Computed values

hydroxylated monoclinic ZrO2(-111), with 4.5 bridging OH per nm², tetrakis(dimethylamido)molybdenum adsorbed, 1.33 nm² cell | r2SCAN+rVV10 (remark: includes a rearrangement of the surface) | shortest distance from the molecule's N to the surface's Zr 2.40 Å | shortest distance from the molecule's Mo to the surface's O 2.22 Å | elongation of the molecule's most stretched Mo-N bond on adsorption 11 % | net Bader charge of the adsorbed molecule 0.06 e